Simulation summary

Ca5 N2 S1 Se1 in Cm, No. 8 by HLE17 (remark: doubtful) -> harmonic mean of the directional hole effective masses 1.088 mₑ
La1 N2 O2 Si1 Y1 in P3m1, No. 156, fixed LaYCN2O2 cell by DFT-r2SCAN (remark: doubtful) -> harmonic mean of the directional hole effective masses 2.298 mₑ
CdCN2 in R-3m, -2.4% biaxial strain in the (0001) plane, other dimensions held by vdW-DF-cx (remark: doubtful) -> harmonic mean of the directional hole effective masses 0.790 mₑ
C10H12P2O4 in P-1, No. 2 by SOGGA11 (remark: doubtful) -> harmonic mean of the directional hole effective masses 2.788 mₑ
double perovskite Sr2CoNbO6 in Fm-3m, No. 225 by r²SCAN+SOC (remark: doubtful) -> harmonic mean of the directional hole effective masses 3.167 mₑ
Al1 N4 Sc2 Y1 in Cmm2, No. 35 by DFT-PBEsol (remark: doubtful: it relaxed to a cell whose proportions differ from the given one's by over 8%) -> harmonic mean of the directional hole effective masses 0.505 mₑ, ΔE vs. P4mm order -30.68 meV per atom
C3H5N9 in P-1, No. 2, -2% biaxial strain parallel to (001) by DFT-r2SCAN -> harmonic mean of the directional hole effective masses 5.408 mₑ
Ga8 P7 Sb1 in I-42m, No. 121 by DFT-r2SCAN -> harmonic mean of the directional hole effective masses 0.224 mₑ
Ag2 Ba1 C2 O6 in P-3, No. 147 by DFT-r2SCAN (remark: doubtful) -> harmonic mean of the directional hole effective masses 3.039 mₑ
C1 F1 O3 Rb1 Zn1 in P-6m2, No. 187 by DFT (LDA) (remark: doubtful) -> harmonic mean of the directional hole effective masses 2.429 mₑ
Ba1 Ga2 Se4 in Cccm, No. 66, +1.5% biaxial strain parallel to (010) by DFT-PBEsol -> harmonic mean of the directional hole effective masses 0.564 mₑ, energy difference ΔE with respect to the unstrained lattice 2.358 meV per atom, mean in-plane normal stress in the tension-positive convention 0.898 GPa
K3SeO4F in P-43m by DFT-HSE06 (remark: doubtful: two programs disagree under PBEsol) -> harmonic mean of the directional hole effective masses 5.298 mₑ
Cd2 Hg2 Mg1 Se5 in I-4m2, No. 119 by MS-PBEl -> harmonic mean of the directional hole effective masses 0.153 mₑ
C1 Cl3 F3 Pb1 in C2/m, No. 12 by DFT (LDA) (remark: doubtful) -> harmonic mean of the directional hole effective masses 3.784 mₑ
Ba1 Cs2 Pb2 Te4 in C2/m, No. 12, applied [001]–[010] shear of +3.6% by DFT (LDA) (remark: doubtful) -> harmonic mean of the directional hole effective masses 0.913 mₑ
C1 Li2 P2 in I4/mmm, No. 139 by TPSS -> harmonic mean of the directional hole effective masses 0.311 mₑ
MgGa2SnN4 in Pmm2 by TM (remark: doubtful: the cell isn't fully relaxed) -> harmonic mean of the directional hole effective masses 0.238 mₑ
Al1 Ga1 Te2 in Cm, No. 8, +3% biaxial strain parallel to (001) by r²SCAN+D3(BJ) -> harmonic mean of the directional hole effective masses 0.263 mₑ, energy difference ΔE with respect to the unstrained lattice 14.45 meV per atom, mean in-plane normal stress in the tension-positive convention 2.380 GPa
Cl2 Rb1 in I4/mmm, No. 139, +1.5% biaxial strain parallel to (110) by r²SCAN+D3(BJ) -> harmonic mean of the directional hole effective masses 1.192 mₑ, energy difference ΔE with respect to the unstrained lattice 1.327 meV per atom, mean in-plane normal stress in the tension-positive convention 0.400 GPa
orthorhombic ZnGeN2 in Pna21, +2% uniaxial strain along [001], other dimensions held by PBEsol+D3(BJ) -> harmonic mean of the directional hole effective masses 0.464 mₑ
Ba2SbTaO6 in C2/m by BLYP (remark: doubtful) -> harmonic mean of the directional hole effective masses 0.343 mₑ
C5H4N2O3S2 in P-1, No. 2 by HSE06+D3 (remark: doubtful) -> harmonic mean of the directional hole effective masses 2.014 mₑ
Al1 Cd2 In3 Se8 in R-3m, No. 166 by DFT-r2SCAN -> harmonic mean of the directional hole effective masses 0.920 mₑ
B6As5Sb in Pm by mBJ -> harmonic mean of the directional hole effective masses 0.271 mₑ, median energy of optical transitions 5.869 eV
Al1 Ga2 In3 P3 Sb3 in P31m, No. 157 by LAK -> harmonic mean of the directional hole effective masses 0.186 mₑ
LaInS2 in R-3m, at 0.5 GPa by TM -> harmonic mean of the directional hole effective masses 0.374 mₑ
Ba3SrZn3H14 in P31m by DFT-PBEsol -> harmonic mean of the directional hole effective masses 0.552 mₑ
C12 O12 Ru4 S4 in I-43m, No. 217 by DFT (LDA) (remark: doubtful) -> harmonic mean of the directional hole effective masses 6.191 mₑ
Pb4 Se3 Te1, 2D form by DFT-HSE06 (remark: doubtful) -> harmonic mean of the directional hole effective masses 0.129 mₑ
In2 O5 Zn2 in P-3m1, No. 164 by r²SCAN+rVV10 -> harmonic mean of the directional hole effective masses 1.679 mₑ
C6H6Cl2N2O in P-1 by r²SCAN+D3(BJ)-ATM (remark: doubtful) -> harmonic mean of the directional hole effective masses 3.017 mₑ
Cd1 Cl2 S1 Sr1 in P2/m, No. 10 by rVV10 -> harmonic mean of the directional hole effective masses 0.677 mₑ, G_VRH 12.03 GPa, Hill-averaged Young's modulus 31.56 GPa, isotropic Poisson ratio (VRH) 0.312